r2SCAN, averaged at 300 K predicts that tetragonal ZnTiN2 in I-42d has an average effective mass of holes of 1.10 m_e. a calculation of effective masses (r2SCAN on HSE06's structure, without spin-orbit coupling) predicts that tetragonal Li2BaGeO4 in I-42m has an average effective mass of holes of 1.51 m_e, a conduction-band density of states effective mass of 0.48 m_e, an effective electron mass mn* in the direction of lowest mass of 0.45 m_e, an electron effective mass in the heaviest direction of 0.50 m_e, a splitting between the lowest and next conduction bands at the conduction band minimum of 1.44 eV and a hole density-of-states effective mass of 6.15 m_e. r2SCAN+rVV10, averaged at 300 K gives orthorhombic Ga2Te3 in Imm2 an average effective mass of holes of 0.60 m_e. Experiment gives Ga2Te3 (α, cubic, F-43m) a hole mass of 0.23 m_e. PBE, averaged at 300 K predicts that tetragonal MgZnO2 in I41/amd has an average effective mass of holes of 0.977 m_e. r2SCAN, averaged at 300 K gives Si2O3 in R-3c an average effective mass of holes of 0.60 m_e. r2SCAN, averaged at 300 K predicts that monoclinic ZnIn2Se2S2 in C2 has an average effective mass of holes of 0.50 m_e. a calculation of effective masses (r2SCAN on HSE06's structure, without spin-orbit coupling) predicts that HfSnO4 in P2/c has an average effective mass of holes of 2.82 m_e, a conduction-band density of states effective mass of 0.50 m_e, an effective electron mass mn* in the direction of lowest mass of 0.40 m_e, an electron effective mass in the heaviest direction of 0.90 m_e, a splitting between the lowest and next conduction bands at the conduction band minimum of 1.23 eV and a hole density-of-states effective mass of 4.50 m_e. r2SCAN+D4, averaged at 300 K gives Bi2O2ICl in P4mm an average effective mass of holes of 0.77 m_e. r2SCAN, averaged at 300 K predicts that orthorhombic BiSCl in Pnma has an average effective mass of holes of 1.90 m_e. r2SCAN, averaged at 300 K gives cubic NaTl2ScCl6 in Fm-3m an average effective mass of holes of 2.064 m_e. r2SCAN+rVV10, averaged at 300 K predicts that α-GaGeTe has an average effective mass of holes of 0.23 m_e. r2SCAN+D4, averaged at 300 K predicts that monoclinic Bi4HgS2I2 in C2/m has an average effective mass of holes of 0.70 m_e. r2SCAN+rVV10, averaged at 300 K gives rhombohedral HfSnS3 in R-3 an average effective mass of holes of 0.49 m_e. r2SCAN+rVV10, averaged at 300 K predicts that BaTe in Pm-3m has an average effective mass of holes of 0.33 m_e. a calculation of effective masses (r2SCAN on HSE06's structure, without spin-orbit coupling) gives Li2MgCdSb2 in P-4m2 an average effective mass of holes of 0.38 m_e, a conduction-band density of states effective mass of 0.34 m_e, an effective electron mass mn* in the direction of lowest mass of 0.22 m_e, an electron effective mass in the heaviest direction of 0.44 m_e, a splitting between the lowest and next conduction bands at the conduction band minimum of 0.15 eV and a hole density-of-states effective mass of 0.96 m_e. r2SCAN, averaged at 300 K predicts that triclinic LuInGa2O6 in P-1 has an average effective mass of holes of 3.98 m_e. r2SCAN, averaged at 300 K predicts that monoclinic Li2LaSiN3 in C2/m has an average effective mass of holes of 1.15 m_e. r2SCAN+rVV10, averaged at 300 K gives rhombohedral NaTaO3 in R3c an average effective mass of holes of 3.932 m_e. r2SCAN, averaged at 300 K predicts that trigonal CaI2 in P-3m1 has an average effective mass of holes of 0.89 m_e. r2SCAN, averaged at 300 K predicts that monoclinic TlSbS2 in Pm has an average effective mass of holes of 0.49 m_e. r2SCAN+rVV10, averaged at 300 K predicts that KSn2Br5 in I4/mcm has an average effective mass of holes of 1.82 m_e. r2SCAN+U, averaged at 300 K predicts that CrSbO4 in Cmmm has an average effective mass of holes of 3.39 m_e. r2SCAN+D4, averaged at 300 K gives orthorhombic Ga6P5SCl in Pmn21 an average effective mass of holes of 0.36 m_e. a calculation of effective masses (r2SCAN on HSE06+D3's structure, without spin-orbit coupling) predicts that 3R-ZrCl2 has an average effective mass of holes of 0.68 m_e, a conduction-band density of states effective mass of 2.52 m_e, an effective electron mass mn* in the direction of lowest mass of 0.75 m_e, an electron effective mass in the heaviest direction of 0.85 m_e, a splitting between the lowest and next conduction bands at the conduction band minimum of 1.17 eV and a hole density-of-states effective mass of 3.30 m_e. PBE, averaged at 300 K predicts that hexagonal NaGeP in P63mc has an average effective mass of holes of 0.47 m_e. r2SCAN+U, averaged at 300 K predicts that LiFeO2 in Fd-3m has an average effective mass of holes of 2.92 m_e. r2SCAN+rVV10, averaged at 300 K gives LiSr4B3N6 in Im-3m an average effective mass of holes of 0.89 m_e. r2SCAN, averaged at 300 K predicts that delafossite CuInO2 in R-3m has an average effective mass of holes of 2.73 m_e. a calculation of effective masses (r2SCAN on HSE06's structure, without spin-orbit coupling) predicts that GaPO4 in I-4 has an average effective mass of holes of 13.20 m_e, a conduction-band density of states effective mass of 0.56 m_e, an effective electron mass mn* in the direction of lowest mass of 0.54 m_e, an electron effective mass in the heaviest direction of 0.58 m_e, a splitting between the lowest and next conduction bands at the conduction band minimum of 3.90 eV and a hole density-of-states effective mass of 22.31 m_e. r2SCAN+rVV10, averaged at 300 K gives YSeI in Pmmn an average effective mass of holes of 0.90 m_e. a calculation of effective masses (r2SCAN on HSE06's structure, without spin-orbit coupling) gives tetragonal Mg6GeN2Se in P4/mmm an average effective mass of holes of 0.20 m_e, a conduction-band density of states effective mass of 0.16 m_e, an effective electron mass mn* in the direction of lowest mass of 0.15 m_e, an electron effective mass in the heaviest direction of 0.21 m_e, a splitting between the lowest and next conduction bands at the conduction band minimum of 0.54 eV and a hole density-of-states effective mass of 0.38 m_e. r2SCAN, averaged at 300 K gives orthorhombic SrSnO3 in Imma an average effective mass of holes of 1.80 m_e.